* (110)-oriented tetragonal Mg2SeTe surface (I-42d), slab thickness = 13.1 Å: HSE06 VBM depth below vacuum 6.50 eV
* (010)-oriented wurtz-stannite Li2CdGeS4 surface, slab thickness = 13.6 Å: HSE06 VBM depth below vacuum 6.77 eV
* (100)-oriented tetragonal Rb2CuAuCl2Br4 surface (I4/mmm), slab thickness = 7.4 Å: PBEsol VBM depth below vacuum 6.18 eV
* (010)-oriented monoclinic Cs2BaCd2Te4 surface (C2/m), slab thickness = 4.7 Å: HSE12 VBM depth below vacuum 4.84 eV
* (010)-oriented orthorhombic GaAlAsSb surface (Pmc2_1), slab thickness = 14.4 Å: BEEF-vdW VBM depth below vacuum 4.83 eV
* (11-20)-oriented hexagonal SrCuAs surface (P6_3/mmc), slab thickness = 6.3 Å: r2SCAN+SOC VBM depth below vacuum 3.81 eV
* ZrS2I2, Cl(I) in a sheet, 1 of 12 replaced: HSE06 VBM depth below vacuum 6.74 eV
* RbSnCl3 (Amm2), (010) surface, 11.4 Å film: MS0 (remark: doubtful: the cells may differ in a second way, such as a distortion that only some of them made, so their differences needn't come from the stated change) VBM depth below vacuum 5.57 eV
* BaO3 (Aea2), (010) surface, 14.3 Å film: LDA VBM depth below vacuum 4.43 eV
* Pb2RuBiO6, (001) film, about 8 Å thick, orientation given in the ordered crystal's axes, with strontium in place of the outermost lead: r2SCAN VBM depth below vacuum 3.24 eV
* (100)-oriented tetragonal Cs2UO4 surface (I4/mmm), slab thickness = 6.6 Å: r2SCAN+D3(BJ)-ATM VBM depth below vacuum 3.16 eV
* (001)-oriented α-Mg2C3 surface, slab thickness = 9.3 Å: SCAN VBM depth below vacuum 3.73 eV
* Cs2PtF6 (P-3m1), (10-10) surface, 10.7 Å film: TASK VBM depth below vacuum 5.50 eV
* monoclinic Hf3TiSe8 (P2/m), sheet, number of layers: 2: HSEsol (remark: doubtful: this k-mesh is coarse for a metal) VBM depth below vacuum 5.89 eV
* (11-20)-oriented rhombohedral YInSe2 surface (R3m), slab thickness = 6.1 Å: HSE06 VBM depth below vacuum 4.69 eV
* Mg8SiSn3 (Pm-3m), (111) surface, 11.5 Å film: HISS VBM depth below vacuum 3.61 eV
* (11-20)-oriented rhombohedral SnGe4S3Te2 surface (R3m), slab thickness = 6.0 Å: PBEsol VBM depth below vacuum 4.70 eV
* monoclinic HfSn4S9Se (Cm), sheet, layer number N = 1: HSE06+D3(BJ) VBM depth below vacuum 6.82 eV
* (010)-oriented monoclinic KCNSe surface (P2_1/c), slab thickness = 11.2 Å: LDA VBM depth below vacuum 5.62 eV
* (111)-oriented cubic Sc2CrH6 surface (Fm-3m), slab thickness = 11.2 Å: HSE06 VBM depth below vacuum 3.51 eV
* (101)-oriented tetragonal Rb2PdI6 surface (I4/m), slab thickness = 12.7 Å: r2SCAN VBM depth below vacuum 5.76 eV
* (110)-oriented cubic Cs2AgRhF6 surface (Fm-3m), slab thickness = 12.4 Å: MS1 VBM depth below vacuum 5.16 eV
* (100)-oriented tetragonal Rb2AgBiCl6 surface (I4/m), slab thickness = 11.0 Å: SG4 VBM depth below vacuum 5.67 eV
* (11-20)-oriented rhombohedral KNCO surface (R3m), slab thickness = 8.3 Å: HISS VBM depth below vacuum 7.18 eV